DFT results

## LaRhPdBiAs (P4/nmm)
MACE-MPA-0 (machine-learned potential) results
cell volume per atom: 22.0 Å³/atom

## Ti2Rh (I4/mmm, no. 139)
HSE06 hybrid DFT results
calculated band gap: 0.00 eV
expt.: Ti2Rh (phase not stated): band gap 0 eV (a metal, no gap)

## Pt3PdCoNiSi3Ge3 (P1), 2 + 2 superlattice
DFT (PBEsol) results
cell volume per atom: 14.0 Å³/atom

## Ti4CrWAl2Ga2 (P2/m), 2 + 2 superlattice
BLYP results
net spin moment: 0.24 μ_B/atom

## HgSnSe (Cmme, no. 67)
AM05 results
optical reflectance for 589 nm light: 58.77 %
refractive index n (λ = 589 nm): 4.400
imaginary part of the refractive index at 589 nm: 3.679
refractive index n (λ = 193 nm): 0.995
imaginary part of the refractive index at 193 nm: 1.571

## IrRhCo8 (P2/m, no. 10), superlattice with a 1 + 1 repeat
PET-OMat-S (machine-learned potential) results
cell volume per atom: 11.7 Å³/atom

## Ti2AgAu (P2/m), 2 + 2 superlattice
MACE-MPA-0 (machine-learned potential) results
formation energy per atom: -0.14 eV/atom

## Mo2SiP (Pmc21, no. 26), superlattice with a 1 + 1 repeat
DFT (PBEsol) results
formation energy per atom: -0.50 eV/atom

## MgSiSb2 (I-42d)
DFT (PBEsol) results
formation energy per atom: -0.02 eV/atom

## MgY3Al2 (P4/mmm)
r2SCAN+SOC results
DOS within ~0.4 eV of EF: 0.531 states/eV per atom

## ordered CaCd0.5Zn0.5SeS (Pm, no. 6), superlattice with a 2 + 2 repeat
HSE06 hybrid DFT results
formation energy per atom: -1.34 eV/atom

## Ti2ZnN MAX phase
SOGGA results
formation energy per atom: -1.15 eV/atom